Simulation summary

formula; space group; functional; remark; result
B3P2N; P3m1; DFT (PBEsol); doubtful: the gap is so narrow that the bands may be inverted; hole effective mass mh* harmonically averaged over directions 0.381 m0
MgTlBi; F-43m, #216; TM; doubtful; hole effective mass mh* harmonically averaged over directions 0.110 m0
RbCuS; P6₃/mmc, #194; r2SCAN meta-GGA; -; hole effective mass mh* harmonically averaged over directions 0.319 m0
RbRhTe₂; R-3m, #166; DFT (PBEsol); -; "hole effective mass mh* harmonically averaged over directions 0.552 m0; Voigt–Reuss–Hill shear modulus 23.90 GPa; Hill-averaged Young's modulus 61.01 GPa; C11 101.6 GPa; C12 32.05 GPa"
CaZnCl₄; I4₁/a, #88; r2SCAN meta-GGA; doubtful; hole effective mass mh* harmonically averaged over directions 1.689 m0
Sr4AsSe2I; P2/m; r2SCAN meta-GGA; -; "hole effective mass mh* harmonically averaged over directions 0.509 m0; max. Γ phonon freq. (computed cell) 168.2 cm-1"
YTeBr; P4/nmm, #129; r2SCAN meta-GGA; doubtful; hole effective mass mh* harmonically averaged over directions 0.410 m0
CsRb2InBrCl3; Pm; r2SCAN meta-GGA; doubtful; hole effective mass mh* harmonically averaged over directions 2.420 m0
RbLi₂Sb; R3m, #160; r2SCAN meta-GGA; -; hole effective mass mh* harmonically averaged over directions 0.439 m0
Al₆PAs₅; C222, #21; r²SCAN+D3(BJ)-ATM; -; hole effective mass mh* harmonically averaged over directions 0.285 m0
AlB₃As₂P₂; Fmm2, #42; r2SCAN meta-GGA; -; "hole effective mass mh* harmonically averaged over directions 0.246 m0; max. Γ phonon freq. (computed cell) 697.9 cm-1; alloy formation enthalpy from the P-4m2 parent compounds B₂AsP and Al₂AsP 188.2 meV/atom"
InAl4P5; I-4; LAK; -; hole effective mass mh* harmonically averaged over directions 0.369 m0
Na₂BaSiSe₄; I-42m, #121; r2SCAN meta-GGA; -; hole effective mass mh* harmonically averaged over directions 1.023 m0
Sc₂S₂Se; Immm, #71; mBJ; -; hole effective mass mh* harmonically averaged over directions 0.714 m0
Fr₂AgBiBr₂Cl₄; I4/mmm, #139; DFT (PBEsol); -; "hole effective mass mh* harmonically averaged over directions 0.351 m0; Voigt–Reuss–Hill shear modulus 9.78 GPa; Hill-averaged Young's modulus 26.34 GPa; max. Γ phonon freq. (computed cell) 247.5 cm-1; Poisson's ratio νH in the Hill approximation 0.347; polycrystalline longitudinal sound velocity 2.758 km/s"
SrScInSnO₆; R3, #146; DFT (PBEsol); doubtful; hole effective mass mh* harmonically averaged over directions 2.512 m0